Simulation summary

compound	method	remark	work function of the separated electrode [eV]	unrelaxed W_sep [J/m²]
a-Al2O3 with an AlCa overlayer	r2SCAN meta-GGA	a learned potential made the glass	2.70	2.18
Sc3Au on amorphous ZrO2	r2SCAN meta-GGA	a learned potential made the glass	3.19	4.26